C<sub>16</sub>H<sub>10</sub>CdN<sub>4</sub>O<sub>2</sub> (No. 2) | HSE12s (remark: doubtful) | m<sub>e</sub>*: 6.67 m_e
intermetallic FeNi<sub>4</sub>Cd<sub>3</sub> (No. 123) | MACE-MPA-0 (machine-learned potential) | C<sub>44</sub>: 73.87 GPa | Poisson's ratio ν<sub>H</sub> in the Hill approximation: 0.348 | longitudinal wave speed c<sub>L</sub> in a polycrystal: 4.356 km s⁻¹ | transverse sound velocity v<sub>t</sub> of the polycrystalline aggregate: 2.105 km s⁻¹ | Debye temperature from elastic wave velocities: 288.8 K
intermetallic Sc<sub>5</sub>Ag<sub>4</sub>Sn (No. 123) | r2SCAN | crystal density: 6.266 g/cm³ | average nearest-neighbor distance: 2.969 angstrom | length of lattice vector a: 3.448 angstrom | cell length c: 17.28 angstrom | mean Sn-site bond distance (CN = 14): 3.269 angstrom
Mg1 Se2 Te4 Zn5 (No. 156), +2.25% strain applied along the [1-100] axis | HSE06 | computed minimum direct energy gap: 1.597 eV | elastic strain energy: 2.459 meV/atom | σ<sub>uniaxial</sub> (tensile > 0): 1.337 GPa